DFT results

## Ti₂Al (#139), Cd substituting for Al, 1/9 substitution
DFT-HSE06 results
substitution energy E_sub: 1.00 eV

## α′-Ga₂S₃ (#9), Mn substituting for Ga (site 1 of 2), 1/24 substitution
DFT-HSE06 results
substitution energy E_sub: 0.61 eV